First-principles data

When a surface Ti atom (bonded to 5 N, and to O of the adsorbate; 0.1 Å below the adsorbate-free surface's top heavy atom; one of 4 alike) beside intact adsorbed Mo(CO)6 on bare TiN (100) substrate (coverage 0.86 per nm²) is calculated with r2SCAN ΔSCF on r2SCAN+rVV10 geometries (remark: its lab check passed, but had no case like this; its calibration, in a metal, may not carry over), the core-level Ti 2p3/2 binding energy (from the Fermi level, calibrated to one measured line) is 454.93 eV.
We ran RPBE ΔSCF on r2SCAN+rVV10 geometries on a surface Ti atom (bonded to 8 Si, and to Cl of the adsorbate; level with the adsorbate-free surface's top heavy atom; one of 3 alike) beside reacted SiHCl3 (split into Cl2HSi (on Si and Ti) and Cl (on Ti)) on pristine (001) facet of C54-type TiSi2 (coverage 0.64 per nm²) (remark: its lab check passed, but had no case like this; the thin slab distorts; the surface is metastable, as it has a lower form; its calibration, in a metal, may not carry over; other products may be lower) and found that its core-level Ti 2p3/2 binding energy (from the Fermi level, calibrated to one measured line) is 453.92 eV.